* CdHgTe2 (R3m): DFT-PBE lowest optical phonon at the zone centre (negative if imaginary) 23.64 cm⁻¹
* tetragonal perovskite PbTiO₃, at 8 GPa: DFT-PBE lowest optical phonon at the zone centre (negative if imaginary) 64.46 cm⁻¹, mean electronic relative permittivity 7.629, long-wavelength refractive index (mean over directions) 2.762 [experiment: PbTiO3 (P4mm) at ambient pressure: electronic permittivity 7 (300 K); PbTiO3 (tetragonal, P4mm) at ambient pressure: refractive index 2.75 (at 589 nm)]
* YGa2 (P6/mmm): DFT-PBEsol (remark: doubtful) lowest optical phonon at the zone centre (negative if imaginary) 43.80 cm⁻¹
* ZnSc₂SiO₆ (I4/m): r2SCAN+D3(BJ) lowest optical phonon at the zone centre (negative if imaginary) -301.6 cm⁻¹
* In₂Ga₂AsSb₃ (R3m): MACE-MPA-0+D3(BJ) (machine-learned potential) lowest optical phonon at the zone centre (negative if imaginary) 32.05 cm⁻¹
* PbGa₂Te₄, two-dimensional crystal: PET-MAD-S 1.6 (machine-learned potential) lowest optical phonon at the zone centre (negative if imaginary) -37.98 cm⁻¹
* LiNCO (R3m): DFT-PBEsol lowest optical phonon at the zone centre (negative if imaginary) 88.81 cm⁻¹, mean electronic relative permittivity 2.582, long-wavelength refractive index (mean over directions) 1.607, birefringence (extraordinary less ordinary index) 0.332
* Ti₂InC MAX phase, at 3 GPa: CHGNet 0.3.0 (machine-learned potential) lowest optical phonon at the zone centre (negative if imaginary) 43.02 cm⁻¹
* delafossite AgAlO₂ (R3̄m): DFT (LDA) lowest optical phonon at the zone centre (negative if imaginary) 104.0 cm⁻¹, mean electronic relative permittivity 5.984, long-wavelength refractive index (mean over directions) 2.446, birefringence (extraordinary less ordinary index) -0.227
* AuCu3-type YSn₃, -3.6% uniaxial strain along [111], other dimensions held: optB88-vdW lowest optical phonon at the zone centre (negative if imaginary) 70.68 cm⁻¹
* WMoO₆ (P42₁2): CHGNet 0.3.0 (machine-learned potential) (remark: doubtful) lowest optical phonon at the zone centre (negative if imaginary) -205.2 cm⁻¹
* KLaRu₂O₆ (P4/mmm): SevenNet-l3i5 (machine-learned potential) lowest optical phonon at the zone centre (negative if imaginary) 41.05 cm⁻¹
* Ba2BiVO6 (I4/m): PET-OMat-S (machine-learned potential) lowest optical phonon at the zone centre (negative if imaginary) -117.3 cm⁻¹
* CdSnO₃ (R32), -1.5% biaxial strain in the (0001) plane: MACE-MPA-0 (machine-learned potential) lowest optical phonon at the zone centre (negative if imaginary) 80.51 cm⁻¹
* Pb₂CuIn (P4/mmm): DFT-PBEsol lowest optical phonon at the zone centre (negative if imaginary) -41.46 cm⁻¹
* AlGa₂As₃ (P3m1): DFT-PBEsol lowest optical phonon at the zone centre (negative if imaginary) 57.88 cm⁻¹